{"formula": "trigonal Mg13Cu15Be5 intermetallic", "sg": "P3m1, no. 156", "xc": "r2SCAN", "calculated band gap [eV]": 0.00}
{"formula": "monoclinic copper indium tungsten oxide CuIn11W12O48", "sg": "Cm, no. 8", "xc": "r2SCAN+U", "remark": "the magnetic order is undecided", "largest atomic moment [μB]": 0.74, "magnetisation [T]": 0.13}
{"formula": "HfO2", "sg": "Pca21", "case": "interstitial H", "xc": "the study of a defect (r2SCAN, against HSE06's band edges)", "defect's formation energy in mid-gap, under the growth that favours it [eV]": 1.28}
{"formula": "Ti13Sn8N7", "sg": "R-3m", "xc": "r2SCAN", "formation energy [eV per atom]": -1.09}